Simulation summary

| formula | space group | case | functional | average biaxial true stress at 0.8% equibiaxial strain [GPa] | average biaxial true stress at 2% equibiaxial strain [GPa] | average biaxial true stress at 4% equibiaxial strain [GPa] | average biaxial true stress at 6% equibiaxial strain [GPa] |
|---|---|---|---|---|---|---|---|
| TiAl | P4/mmm, #123 | L1₀, equal biaxial tensile strain in (001), normal direction relaxed | GGA-PBEsol | 1.34 | 3.06 | 5.48 | 7.51 |
| Ru | P6<sub>3</sub>/mmc, #194 | under equibiaxial tensile strain in the (11-20) plane, relaxed along the normal | RPBE | 4.89 | 11.7 | 21.3 | 28.9 |